Computed values

- LaAlY2Ag4 in P4/nmm, 2 + 2 superlattice: DFT (PBEsol) E_form -0.3 eV per atom